HSEsol gives Co3InAl2 (P4/mmm, tetragonal) a calculated band gap of 0.00 eV.